Simulation summary

crystal	space group	functional	complexity factor of the electrons in HSE06	electron mass in HSE06, in the lightest direction [mₑ]	electron mass in HSE06, in the heaviest direction [mₑ]	least vertical distance from the electrons' band to the next, near its edge, in HSE06 [eV]	assured complexity factor of the electrons in HSE06	assured density-of-states mass of the electrons in HSE06 [mₑ]
SrCdO2	Pnma	HSE	1	0.30	0.33	1.49	1	0.31